Simulation summary

the scandium platinum arsenide ScPtAs (Pnma) (spin polarisation off) was studied in DFT (PBE), where its D_calc equals 10.05 g/cm³, its cohesive energy equals 5.29 eV per atom and its total density of states (TDOS) at EF equals 0.05 per eV per atom.
Within r2SCAN meta-GGA, intermetallic Mn2Ir4CuGa (R-3m) is found to have a D_calc of 15.56 g/cm³, a cohesive energy of 5.52 eV per atom and a total density of states (TDOS) at EF of 0.636 per eV per atom.